Simulation summary

cesium hexachloroniobate(V) in R3̄m, Sn atom occupying a Nb lattice site, 1/4 substitution by r2SCAN → net spin moment of the cell 1 μB, largest spin moment on one atom 0.108 μB
AgCuAl₂Te₄ (silver copper aluminum telluride) in I4̄2m, (1 0 0) surface plane, 12.1 Å thin film by N12 (remark: doubtful: it includes the strain energy of another functional's geometry) → surface energy 0.65 J/m²
SrMgZn in P-6m2 by r2SCAN → lowest optical phonon at the zone centre (negative if imaginary) 88.29 cm⁻¹
LaRu2NiGa4 in R-3m by SevenNet-l3i5 (machine-learned potential) → volume 17.0 Å³ per atom
CaRuO3, (001) film, about 8 Å thick by r2SCAN → density of states within about 0.2 eV of the Fermi level 0.177 states/eV per atom, spin polarisation near the Fermi level -98.85 %, largest spin moment on one atom 1.536 μB
intermetallic TaRuCo₂ in I4/mmm, neutral Ru vacancy, periodic cell with 32 atoms by r2SCAN+SOC → density of states within about 0.4 eV of the Fermi level 1.061 states/eV per atom
Mo2CoNi2Si4 in P-3m1 by r2SCAN → lattice constant a 3.776 Å, lattice constant c 10.07 Å, density 6.413 g/cm³, mean distance to the nearest neighbour 2.339 Å, shortest distance between two atoms 2.266 Å
ordered AgCNTe₀.₅S₀.₅ in Pmn2₁ by r2SCAN → hole mass (harmonic mean over directions) 0.580 m_e, energy of mixing from AgCNS and AgCNTe in the Pnnm structure 15.33 meV/atom
In₃AsS₂ in Immm, neutral H interstitial defect, periodic cell with 30 atoms by r2SCAN → largest shift of a host atom 0.382 Å
La₃Y₅S₈ (lanthanum yttrium sulfide) in R3̄m, neutral La vacancy, periodic cell with 32 atoms by r2SCAN+SOC → density of states within about 0.4 eV of the Fermi level 0.417 states/eV per atom
scandium(III) sulfide in Fddd, vanadium atom occupying a Sc lattice site (site 1 of 2), 1/16 substitution by r2SCAN+D3(BJ) → net spin moment of the cell 2 μB, largest spin moment on one atom 1.770 μB
intermetallic RhAg₈ (0 0 1) in I4/mmm, 8.1 Å thin film by vdW-DF-C09 (remark: doubtful) → density of states within about 0.2 eV of the Fermi level 0.341 states/eV per atom
intermetallic La₂ScIr₄Ga₃ in C222 by vdW-DF → density of states within about 0.4 eV of the Fermi level 0.570 states/eV per atom
intermetallic PtCu₂ (0 0 1) in I4₁/amd, 22.3 Å thin film by optB88-vdW (remark: doubtful: it includes the strain energy of another functional's geometry) → surface energy 1.99 J/m²
CoAl₆Si₂ (cobalt aluminum silicide) in P31m, neutral Al vacancy (12-fold site), periodic cell with 27 atoms by PBEsol → density of states within about 0.4 eV of the Fermi level 0.329 states/eV per atom
Cd₂HgSTe₂ in I4̄m2, Sb atom occupying a S lattice site, 1/5 substitution by LDA (remark: doubtful) → net spin moment of the cell 0.171 μB, largest spin moment on one atom 0.082 μB